Calculated properties

| formula | space group | method | E_coh (DMC) [eV/atom] |
|---|---|---|---|
| ScB₃O₆ | P6₃/m | diffusion Monte Carlo on cohesion (with LDA's fixed nodes) | 6.72 |